First-principles data

At the RPBE level, Ni2GaAs (Pmc21, no. 26) (biaxially strained by +1% in the (001) plane) shows an average DOS within approximately ±0.2 eV of the Fermi level of 0.362 states/eV per atom.
According to rVV10, Fe2Co3MnNi2 (Pmmm) has an average DOS within approximately ±0.2 eV of the Fermi level of 1.085 states/eV per atom, a spin polarization P close to the Fermi level of -3.10 % and a largest single-site spin moment (m_max) of 2.768 μ_B.